Simulation summary

Crystal  Space group  System  Method  Remark  Result
InRu4Sc5  P4/mmm  -  PBEsol  -  average volume per atom 17 Å3/atom
LaCsTe2  R3m  (11-20) slab, film thickness 7.0 Å  PBEsol  -  computed min. direct gap 1.378 eV
Ni3Pt2Co  P-3m1  (10-10) slab, film thickness 9.1 Å  PBEsol  -  computed VBM–CBM gap 0.0 eV
Au2Cu  P-62m  (10-10) surface, 13.0 Å film  vdW-DF-C09  -  work function 4.9 eV
ε-TiO  -  Ge incorporated on the Ti sublattice (GeTi) (6-fold site), substituted fraction x = 1/18  PBEsol+DMFT  -  largest paramagnetic-state d-shell local moment at long times 0.079 μ_B; maximum instantaneous local moment of a d shell 1.468 μ_B
Cr3W  Fm-3m  (110) slab, film thickness 4.1 Å  r2SCAN  -  work function 4.7 eV
Mo2FeKO8  P-3m1  (10-10) slab, film thickness 9.8 Å  r2SCAN  -  specific surface energy 1.8 J/m^2
Pt2W2NbSi6  Cm  -  r2SCAN  -  density of states within about 0.4 eV of the Fermi energy 0.416 states/eV per atom; GH 72.50 GPa; Young's modulus (Voigt–Reuss–Hill average) 193.8 GPa; Poisson's ratio (Hill) 0.336; longitudinal wave velocity of the polycrystalline aggregate 5.262 km/s; transverse elastic wave velocity in the polycrystal 2.613 km/s
Pt2Hf  I4/mmm  (001) slab, film thickness 13.0 Å  PBEsol  -  specific surface energy 1.9 J/m^2
Cu3Rh  I4/mmm  (100) slab, film thickness 3.7 Å  vdW-DF3-opt1  -  density of states within about 0.2 eV of the Fermi energy 0.857 states/eV per atom
Al2Ni9Si  P4/mmm  -  PET-OMat-S (machine-learned potential)  -  average volume per atom 11 Å3/atom
Bi2Rh3S2  I2_13  neutral H in an interstitial position (H_i), simulation box of 28 atoms  BEEF-vdW  doubtful: the cells may differ in a second way, such as a distortion that only some of them made, so their differences needn't come from the stated change  density of states within about 0.4 eV of the Fermi energy 0.453 states/eV per atom